Calculated properties

r²SCAN run on gallium selenide, free-standing 2D crystal, +4% equibiaxial in-plane strain finished: ionization energy = 5.91 eV
PBE run on ordered W0.5Mo0.5Se1.5Te0.5, free-standing 2D crystal (remark: doubtful) finished: ionization energy = 5.28 eV